Task: estimate the optB86b-vdW result for Pt2AgAuGa4 [Pm] (remark: doubtful: it includes the strain energy of another functional's geometry).
Answer: energy of mixing from PtAuGa2 and PtAgGa2 in the Pmc21 structure -3.148 meV/atom